DFT results

When a free-standing 1.11 nm thick (100) film of wolfram (Im3̄m) (thickness of 7 atomic planes) is calculated with PBEsol + non-self-consistent spin-orbit coupling on rescaled r²SCAN geometries (remark: the relaxation wasn't fully converged; functionals differ widely on its moments), the density of states at the Fermi level is 0.874 states/(eV atom). When randomly placed Al vacancies in Al₃Hf (I4/mmm) (tetragonal D022, Al-site defect fraction 8%, equivalent to 6.2 in every 100 lattice sites) is calculated with PBEsol, the density of states at the Fermi level is 0.46 states/(eV atom). We ran r²SCAN on a free-standing 1.2 nm diameter [110] nanowire of PtAl (P2₁3) (wire stoichiometry Al₂₇Pt₂₇, 54 atoms in the 1D unit cell) and found that its density of states at the Fermi level is 0.366 states/(eV atom). We ran RPBE on rescaled PBEsol geometries on a free-standing 0.64 nm diameter [111] nanowire of cobalt monoaluminide (Pm3̄m) (wire stoichiometry Al₇Co₇, 14 atoms in the 1D unit cell) and found that its density of states at the Fermi level is 0.660 states/(eV atom). When a free-standing 0.61 nm thick (100) film of scandium trialuminide (Pm3̄m) (3 atomic layers, Al-terminated on both sides, ordered H adlayer of 6 atoms/nm² on the top surface) is calculated with r²SCAN, the density of states at the Fermi level (per atom of the conductor) is 0.472 states/(eV atom). We ran LDA on PBEsol geometries on randomly placed Pt atoms on Ni sites in nickel monosilicide (Pnma) (c = 6.2/100 per lattice site, or 12% relative to Ni sites only) and found that its density of states at the Fermi level is 0.28 states/(eV atom). We ran LDA on PBEsol geometries on randomly placed O atoms on C sites in TiC (Fm-3m) (5.8 per 100 lattice sites, or 12% of the C sites) and found that its density of states at the Fermi level is 0.22 states/(eV atom). We ran PBEsol on randomly placed W atoms on Hf sites in hafnium(III) nitride (Fm3̄m) (c = 2.9/100 per lattice site, or 6% relative to Hf sites only) and found that its density of states at the Fermi level is 0.29 states/(eV atom).